Simulation summary

crystal & symmetry & system & theory & remark & result \\
\hline
cubic W & #229 & self-supporting film (orientation (111), thickness 1.19 nm), 13 atomic layers & DFT-r2SCAN & this method missed its lab check on elements' work functions & work function Φ 4.16 eV \\
otherwise H-terminated Si(110) & - & band of the Si-Si stretch of SiH3 bonded to Si (mixed with the motion of the slab's own bonds; one mode per cell) at the reacting site before the step SiH3* → SiH* + H2(g) (at two bonded surface atoms (Si-SiH3 and Si-H)), 1.3 nm² cell & DFT-PBEsol & not checked against measurements; less sure, as it couples to atoms that were held; rough, from few k-points & IR band intensity per simulation cell (sum over both field directions parallel to the surface) 12 km/mol \\
bare, unpassivated (110) RuAl & - & Ru atom (bonded to 6 C, and to 2 Al and 2 Ru of the surface) of intact adsorbed (2,4-dimethylpentadienyl)(ethylcyclopentadienyl)ruthenium, coverage 1.00 per nm² & RPBE ΔSCF on r²SCAN+rVV10 geometries & its lab check passed, but had no case like this; partly dissociated, with a bond stretched by over 18%; less sure for a transition metal in a compound & ΔE$_B$(Ru 3d5/2) relative to the substrate line 0.86 eV \\
subsurface interstitial H under the Cu(100) surface & - & 1.7 H atoms/nm², most stable site up to 2.15 Å deep & rev-vdW-DF2 & - & signed vertical distance of H above the clean slab's top atoms -1.83 angstrom; r(H–nearest Cu) 1.76 angstrom; Bader net atomic charge Q(H) -0.21 e \\
amorphous SiO$_2$ after drying, with exposed, strained Si and a free OH coverage of 1.4 per nm² & - & reaction Ru(tmm)(CO)3 → Ru(tmm)(CO)2* + CO (Ru(tmm)(CO)3 = tricarbonyl(trimethylenemethane)ruthenium), 1.45 nm² cell, gas at 10 Pa & transition-state theory on ωB97M-V//r²SCAN+rVV10 & r2SCAN+rVV10 missed its lab check on sticking probabilities; a lower path may exist; one patch of a glass that a learned potential made; the slab has a lower form; with estimated vibrations & log10[k(250 °C)/s⁻¹] for the adsorbed precursor state reacting -3.5 \\
wurtzite Al$_{0.75}$Sc$_{0.25}$N:Si with 6.25% cation-site substitution and 2.08% of cation sites vacant for charge compensation & - & (0001) film at 0% biaxial strain, one quasi-random Al32Sc12Si3N48 cell, single domain & DFT-r2SCAN & not checked against measurements & elastic stiffness C$_{11}$ 323 GPa; elastic stiffness C$_{12}$ 141 GPa; elastic stiffness C$_{13}$ 116 GPa; elastic stiffness C$_{33}$ 244 GPa; elastic stiffness C$_{44}$ 101 GPa \\
initially bare TiN(100), then modified (N replaced by O: 8.4 per nm²) & - & recoil ejection of O from the surface, kick along the outward normal to the O atom, which has 5 O-Ti bonds to the surface and lies 0.18 Å below the highest atom, 0.71 nm² cell at 0 K, one trajectory after a recoil of 9.712 eV & r²SCAN molecular dynamics & - & maximum restoring force F$_{max}$ on O 3.99 eV/Å; displacement of O along the outward surface normal at the maximum restoring force 1.79 angstrom; polar ejection angle θ as the O clears the surface 0 degrees; lateral kinetic energy of the O atom as it clears the surface 0.00 eV; lattice kinetic energy as the departing O atom clears the slab 0.27 eV; maximum substrate atom displacement at the moment of O escape 0.24 angstrom \\
tetragonal (P42/nmc) ZrO2 with Lu on 12.5% of the cation sites and Nb on 12.5% of the cation sites & - & stress-free, one quasi-random Zr24Lu4Nb4O64 cell & DFT-r2SCAN & not checked against measurements & mean optical dielectric constant 5.07 \\
amorphous In-Zn-O with In:Zn = 1:3 & - & In atom (bonded to 6 O at 2.12 to 2.26 Å), defect-free, quenched sample 4 & DFT-r2SCAN & such values missed their lab check, which had only other elements; a learned potential made the glass & quadrupole coupling constant C_Q of ¹¹⁵In 162 MHz; EFG tensor asymmetry 0.52 \\
Ge & - & N$_{Ge}$–Sn$_{Ge}$ complex, at the measured lattice, charge -1 & DFT-r2SCAN & - & average Bader charge of 4 Ge atoms 4.4 Å from the defect center -0.02 e; average Bader charge of 2 Ge atoms 4.6 Å from the defect center 0.00 e; average Bader charge of 2 Ge atoms 4.7 Å from the defect center -0.01 e \\
SiH$_3$ adsorbed on Ni-terminated δ-Ni$_2$Si(100) (axes b < a < c) & - & 1.05 nm² cell & r²SCAN+rVV10//rev-vdW-DF2 & not checked against measurements & average formation energy per adsorbed species at 1.0 per square nanometre, relative to SiH$_4$ and H$_2$ in the gas phase -2.19 eV; average formation energy per adsorbed species at 1.9 per square nanometre, relative to SiH$_4$ and H$_2$ in the gas phase -2.22 eV; average formation energy per adsorbed species at 2.9 per square nanometre, relative to SiH$_4$ and H$_2$ in the gas phase -1.83 eV; average formation energy per adsorbed species at 3.8 per square nanometre, relative to SiH$_4$ and H$_2$ in the gas phase -1.64 eV; average formation energy per adsorbed species at 4.8 per square nanometre, relative to SiH$_4$ and H$_2$ in the gas phase -1.53 eV; average formation energy per adsorbed species at 5.7 per square nanometre, relative to SiH$_4$ and H$_2$ in the gas phase -1.31 eV \\
O interstitial in amorphous In-Ga-O (In:Ga = 1:1) & - & at a site where it rests at charge 0 as a peroxide ion, with O bonded to In at 2.17 Å, In at 2.19 Å, and O bonded to Ga at 1.96 Å, Ga at 2.20 Å, In at 2.29 Å, Fermi level at the conduction band minimum, against ½O2 & HISS & a learned potential made the glass; not checked against measurements, and a related check on crystals missed; one site in one model & defect formation energy E^f[X^q] for q = 0 0.96 eV; defect formation energy E^f[X^q] for q = -2 -1.74 eV \\